Simulation summary

Compound  Case  Functional  Remark  Result
Ti-ended CaTiO₃(010) (orthorhombic perovskite structure) covered by Ir(001)  -  r²SCAN+rVV10  -  interfacial spacing d 1.87 Å
I-42d CuAlSe2(110) on R-3c LaAlO3(10-14)  -  r²SCAN+rVV10  -  work per unit area to separate the interface into two free surfaces 1.52 J m⁻²; shortest film–substrate distance 1.77 Å; interface dipole Δ 1.57 eV
GaAs₁₋ₓSbₓ (x = 0.0625)/AlₓGa₁₋ₓAs (x = 0.1875) heterojunction on Al₀.₇₅Ga₀.₂₅As(001)  -  HSE06 with spin–orbit coupling  -  CBM of Al₀.₁₈₇₅Ga₀.₈₁₂₅As relative to GaAs₀.₉₃₇₅Sb₀.₀₆₂₅ 0.181 eV; VBM of GaAs₀.₉₃₇₅Sb₀.₀₆₂₅ relative to Al₀.₁₈₇₅Ga₀.₈₁₂₅As 0.210 eV; computed band gap Eg of GaAs₀.₉₃₇₅Sb₀.₀₆₂₅ 1.122 eV; computed band gap Eg of Al₀.₁₈₇₅Ga₀.₈₁₂₅As 1.513 eV
Si(110)/TiSi(010) heterointerface with C atoms occupying Si sites  1.59×10¹⁴ cm⁻²  r²SCAN  another sort of site lies lower; an idealized interface; this method failed its lab check  n-SBH shift relative to the undoped interface 0.04 eV
NbB(010) (CrB structure) covered by Bi(0001)  -  r²SCAN+rVV10  -  reversible work per unit area to separate the interface into two free surfaces 1.76 J m⁻²; adhesion work (no more than twice the surface energy of the metal) 0.62 J m⁻²; equilibrium contact angle 0 °; interfacial spacing d 2.28 Å
Sb₂Te(0001) (P3̄m1)/Al₂O₃(0001) (R3̄c) stack  -  r²SCAN+rVV10  -  shortest film–substrate distance 2.84 Å; interface dipole Δ -0.02 eV
Fm-3m MgS(100) on I41/a BaMoO4(001)  -  r²SCAN+rVV10 with HSE06 band edges  -  VBM of MgS relative to BaMoO₄ 2.86 eV; CBM of MgS relative to BaMoO₄ 1.17 eV
TiAl-ended Ti₃AlN(001) (antiperovskite structure) covered by K(110)  -  r²SCAN+rVV10  -  reversible work per unit area to separate the interface into two free surfaces 0.78 J m⁻²; adhesion work (no more than twice the surface energy of the metal) 0.26 J m⁻²; equilibrium contact angle 0 °; interfacial spacing d 3.22 Å
Zr₃GeO₈(101) (I4̄2m)/Al(111) (Fm3̄m) stack, which rearranged  -  r²SCAN+rVV10  an idealized interface; this method failed its lab check  inverse areal capacitance of the interface with ions free to relax 0.4 m²/F; EOT increase with ions allowed to relax 0.1 Å
crystalline TaN/a-ZrO₂ gate stack, interfacial oxygen 4.5 nm⁻²  -  r²SCAN  a learned potential made the glass  metal work function after separation from the dielectric 6.284 eV
LaSi contact to Si(001), with Au segregation  -  r²SCAN with HSE06 band edges  this method failed its lab check  n-type Schottky barrier height 0.25 eV; p-type Schottky barrier height 0.87 eV
I-42d CuGaTe2(110) on I-42d CuInSe2(110)  -  r²SCAN+rVV10  this method missed its lab check  CBM of CuGaTe₂ relative to CuInSe₂ 0.97 eV
Pm-3m YAg(110) on F-43m BN(110)  -  r²SCAN+rVV10  -  shortest film–substrate distance 2.43 Å; interface dipole Δ -1.61 eV
TaP(101) (I4₁md)/Ba₂TiSi₂O₈(110) (P4bm) stack  -  r²SCAN+rVV10  -  shortest film–substrate distance 1.94 Å
V₃B₂(201) (P4/mbm)/Ge(110) (Fd3̄m) stack  -  r²SCAN+rVV10  this method failed a lab check: work of separation  work per unit area to separate the interface into two free surfaces 2.87 J m⁻²
GeAsSe(001) (Pnna)/TaON(100) (P2₁/c) stack  -  r²SCAN+rVV10  -  work per unit area to separate the interface into two free surfaces 0.30 J m⁻²; shortest film–substrate distance 3.04 Å; interface dipole Δ -0.47 eV
Ga in place of Si at the interface of C49-TiSi2(010) on Si(001)  1.69×10¹⁴ per cm²  HSE06  a nearly equal site gives another shift; an idealized interface; the same calculation in r2SCAN failed its lab check  electron Schottky barrier height 0.75 eV; ΦBp 0.40 eV
LuVO₄(100) (I4₁/amd)/GeTe(111) (Fm3̄m) stack  -  r²SCAN+rVV10  -  work per unit area to separate the interface into two free surfaces 0.31 J m⁻²; shortest film–substrate distance 2.04 Å; interface dipole Δ -0.08 eV
PtAl₂ contact to 6H-SiC(0001̄)  -  r²SCAN with HSE06 band edges  this method failed its lab check  n-type Schottky barrier height 1.07 eV; p-type Schottky barrier height 1.84 eV
a-Zn₀.₈Ba₀.₂O/4H-SiC insulator-semiconductor interface  -  dielectric-dependent PBE0  a learned potential made the glass  computed Eg of the dielectric 3.582 eV
P substituting for Si at the C49-TiSi₂(131)/Si(111) interface  1.3×10¹⁴ cm⁻²  r²SCAN  an idealized interface; this method failed its lab check  n-SBH shift relative to the undoped interface -0.17 eV
NbSb₂(001) (C2/m)/PbTiO₃(100) (P4mm) stack  -  r²SCAN+rVV10  -  shortest film–substrate distance 2.06 Å; interface dipole Δ 0.24 eV
PrH₂(111) (Fm3̄m)/YN(100) (Fm3̄m) stack  -  r²SCAN+rVV10  -  shortest film–substrate distance 2.29 Å; interface dipole Δ 0.19 eV
P4/mmm TiAlN2(001) [rock salt (100)] on F-43m HoNiSb(100)  -  r²SCAN+rVV10  this method failed a lab check: work of separation  work per unit area to separate the interface into two free surfaces 1.88 J m⁻²
MoₓW₁₋ₓSe₂ (x = 0.25)/PtTeSe vdW heterojunction  -  r²SCAN+rVV10 with HSE06 band edges  -  CBM of Mo₀.₂₅W₀.₇₅Se₂ relative to PtTeSe 0.868 eV
MoC(101̄0) (P6̄m2)/NaYS₂(101̄4) (R3̄m) interface  -  r²SCAN+rVV10 with HSE06 band edges  this method failed a lab check: a barrier's change between two metals on one substrate  n-type Schottky barrier height 0.97 eV; p-type Schottky barrier height 2.22 eV
Os(0001) (P6₃/mmc)/Pt₃Te₄(0001) (R3̄m) stack  -  r²SCAN+rVV10  -  work per unit area to separate the interface into two free surfaces 1.96 J m⁻²; shortest film–substrate distance 2.63 Å; contact potential across the interface 0.76 eV
P41212 Ti5Si4(101) on R-3c AlF3(01-12)  -  r²SCAN+rVV10  this method failed a lab check: work of separation  work per unit area to separate the interface into two free surfaces 1.14 J m⁻²
Ta₂Ni(101) (I4/mcm)/AlN(101̄0) (P6₃mc) stack  -  r²SCAN+rVV10  -  shortest film–substrate distance 2.00 Å; interface dipole Δ 0.86 eV
HfO₂(001) (tetragonal zirconia structure) covered by Pd(001)  -  r²SCAN+rVV10  this method failed a lab check: a work of adhesion's change between two substrates  reversible work per unit area to separate the interface into two free surfaces 1.29 J m⁻²; adhesion work (no more than twice the surface energy of the metal) 1.29 J m⁻²; equilibrium contact angle 113 °
Zr₅Te₆(101̄0) (P3̄m1)/Mo₂C(101) (Pbcn) stack  -  r²SCAN+rVV10  -  work per unit area to separate the interface into two free surfaces 2.71 J m⁻²; shortest film–substrate distance 2.20 Å; contact potential across the interface -0.12 eV
RuZn₃ contact to InAs(001)  -  r²SCAN with HSE06 band edges  this method failed its lab check  n-type Schottky barrier height -0.43 eV; p-type Schottky barrier height 0.68 eV